Computed values

Formula	Symmetry	Case	Functional	Remark	Result	measured
InAl3Sb4	Amm2	-1% uniaxial strain along [001]	PET-OMAD-S (machine-learned potential)	-	volume 30 Å³ per atom	-
MgZnSi2O6	R3	+0.5% biaxial strain in the (10-10) plane	DFT (PBEsol)	-	energy relative to the unstrained cell 0.437 meV/atom; mean in-plane stress, positive in tension 1.940 GPa	-
tantalum monoarsenide	P6₃/mmc, No. 194	-	SevenNet-l3i5 (machine-learned potential)	-	elastic Debye temperature 324.0 K	-
TaSi₃C₄	Cm, No. 8	(100) plane strained biaxially by +0.5%	PET-OMat-S (machine-learned potential)	-	energy relative to the unstrained cell 0.598 meV/atom; mean in-plane stress, positive in tension 1.831 GPa	-
InGa2N3	I-4m2	-1% uniaxial strain along [001]	PET-OMat-S (machine-learned potential)	-	energy relative to the unstrained cell 0.551 meV/atom; uniaxial stress, positive in tension -1.343 GPa	-
Ta3C2	R3m	-	DFT (LDA)	-	energy of formation -0.6 eV per atom	-
manganese monotelluride	P6₃/mmc, No. 194	[0001]–[11̄00] shear strain: +2.25%	DFT (PBE)	doubtful	density of states within about 0.2 eV of the Fermi level 0.307 states/eV per atom	-
HfNbNO₃	P2₁, No. 4	-	DFT (PBEsol)	doubtful	energy of formation -2.7 eV per atom	-
ordered Sc₀.₇₅In₀.₂₅N	Cmmm, No. 65	-	DFT (r2SCAN)	-	energy relative to the C2/m order with 46% unlike pairs -4.479 meV/atom	-
SnGeSSe	-	sheet	WC	-	calculated smallest direct gap 1.051 eV	-
Ga5AlP5As	Cm	+0.5% biaxial strain in the (001) plane	PBE+D3(BJ)	-	calculated smallest direct gap 1.005 eV	-
Cu₃TaSe₂S₂	Cmm2, No. 35	(001) plane strained biaxially by +1%	PET-MAD-S 1.6 (machine-learned potential)	-	energy relative to the unstrained cell 1.237 meV/atom; mean in-plane stress, positive in tension 0.895 GPa	-
AgCuBr₂	R3m, No. 160	uniaxial [0001] strain of +2.25%, laterally clamped	GFN1-xTB (tight binding)	doubtful	hole mass (harmonic mean over directions) 2.857 m_e	-
HfVCSi	R3m	-	revTPSS	-	density of states within about 0.2 eV of the Fermi level 0.579 states/eV per atom; mean Fermi velocity 3.287 10⁵ m/s; spin polarisation near the Fermi level 0.99 %; largest spin moment on one atom 0.494 μB	-
NiSb2O4	P42/mbc	-	DFT (r2SCAN)	-	net moment 0.0 μB per atom	-
hafnium(IV) selenide	P3̄m1, No. 164	at the lattice parameters of HfS₂	RPBE	-	density of states within about 0.2 eV of the Fermi level 0.115 states/eV per atom	-
silicon(IV) oxide	I4₁/amd, No. 141	-	HSE06@PBE	-	calculated band gap 8.2 eV	SiO2 (amorphous, fused silica): band gap 9.0 eV (298 K)
La₂NiSnO₆	Fm3̄m, No. 225	at 10 GPa	WC	-	net moment 0.2 μB per atom	-
GaBNAs	P6̄m2, No. 187	at the lattice parameters of GaBNP	r²SCAN+D4	-	calculated smallest direct gap 0.238 eV	-
Ti₂MoN₃	P3̄m1, No. 164	at 10 GPa	DFT (PBEsol)	-	calculated band gap 0.0 eV	-
RuNiGe2	P21/m	+1.2% biaxial strain in the (001) plane	DFT (PBEsol)	-	density of states within about 0.2 eV of the Fermi level 0.419 states/eV per atom; energy relative to the unstrained cell 2.914 meV/atom; mean in-plane stress, positive in tension 2.953 GPa	-
K₂AgTlF₆	Fm3̄m, No. 225	-	PET-OMat-S+D3(BJ) (machine-learned potential)	without LO-TO splitting	top optical phonon 408 cm⁻¹	-
CuAu-I-type GaSb₀.₅As₀.₅	-	(110) plane strained biaxially by +0.8%	DFT (LDA)	-	lowest optical phonon at the zone centre (negative if imaginary) 62.39 cm⁻¹	-
Li₂TlBiCl₆	Fm3̄m, No. 225	-	DFT (PBEsol)	-	calculated smallest direct gap 1.406 eV	-